Simulation summary

Within r2SCAN, a Ga DB backed by three As atoms near the In₀.₅Ga₀.₅As(110)/Al₂O₃ interface (0.8 Å into the In0.5Ga0.5As from interface 2, the lower (110) face of In0.5Ga0.5As against Al2O3, total charge +1, reaction: Ga-H + H in a bond of the channel → bare Ga + H2) (remark: one path at one site in one model; the bonds that change differ from those named; not checked against measurements) is found to have an energy of the initial configuration referenced to the lone neutral dangling bond, a free H₂ molecule and a hole at the In₀.₅Ga₀.₅As VBM of -0.65 eV, an energy of the transition structure minus the summed energies of a lone neutral dangling bond, a gas-phase H₂ molecule and a hole at the In₀.₅Ga₀.₅As VB maximum of 0.20 eV and an EFS relative to isolated DB⁰ + H₂(g) + h⁺ at the In₀.₅Ga₀.₅As VBM of -0.91 eV.